Calculated properties

| crystal | system | functional | remark | result |
|---|---|---|---|---|
| the aqueous oxidation of the Ge-Si bond of Ge(SiH3)(OH)2-SiH3 (a cluster model of SiGe) by H2O2 | 1 further explicit water, etchant at 1 mol/L, multistep oxidation | ωB97M-V/SMD//B3LYP-D4 | this method missed its lab check; no saddle was found, so a constrained structure stands in for it | electronic energy of the second transition state (Ge–Si bond breaking) with respect to the isolated reactants 26.6 kJ mol⁻¹ |
| aqueous-phase Si–Br bond cleavage by H2O in a Si(SiH3)3–Br cluster representing silicon after halogen etching | 1 extra explicit H2O, pure water, associative mechanism | ωB97M-V/SMD//B3LYP-D4 | this method missed its lab check; no saddle was found, so a constrained structure stands in for it | electronic energy of TS2 (Si-Br bond cleavage and H transfer) relative to the separated reactants 21.5 kJ mol⁻¹ |